Calculated properties

Q: What does r2SCAN give for NaNpTiO5 (space group C2/c)?
A: The hole effective mass mh* at 13° from the (100) normal is 6.6 m₀, the mh at 13° to [001] is 12 m₀ and the hole eff. mass (b direction) is 20 m₀.

Q: What does r2SCAN give for Ca2MgReN4 (space group Pmn21)?
A: The a-axis hole mass mh,a is 1.0 m₀ and the hole effective mass along [001] is 6.2 m₀.

Task: estimate the r2SCAN result for Fr2ZnF5 (space group P4/mmm).
Answer: hole effective mass along [001] 0.91 m₀

Q: What does r2SCAN give for Sr3MgGe2O8 (space group C2/c)?
A: The a-axis hole mass mh,a is 2.8 m₀, the hole eff. mass (b direction) is 6.1 m₀ and the hole effective mass along [001] is 16 m₀.